First-principles data

Within GGA-PBE, RuMo (space group P-6m2) is found to have a V/N of 14.8 Å³ per atom.